DFT results

| compound | case | functional | As-Si distance at the transition state (a bond that the reaction forms) [Å] | H-Si distance at the transition state (a bond that the reaction forms) [Å] | As-H distance at the transition state (a bond that the reaction breaks) [Å] | lower bound on the transition state's imaginary frequency [cm-1] |
|---|---|---|---|---|---|---|
| clean Si(001)-2x1, one Ge in the nearest non-bonded like site of the top layer | reaction AsH3(g) → AsH2* + H* (dissociative adsorption) at the two atoms of one dimer (bare Si and bare Si), 2.36 nm² simulation cell | r²SCAN+rVV10 | 2.40 | 2.14 | 1.64 | 848 |
| otherwise hydrogen-terminated Si(001) 2x1 surface | reaction AsH2C(CH3)3(g) → AsHC(CH3)3* + H* (dissociative adsorption) at the two atoms of one dimer (bare Si and bare Si), 2.36 nm² simulation cell | r²SCAN+rVV10 | 2.39 | 2.26 | 1.62 | 716 |